Formula, Symmetry, Method, D(E) averaged from about 0.2 eV below to about 0.2 eV above EF [states/eV per atom]
CuO2Sn, Cm, rev-vdW-DF2, 0.303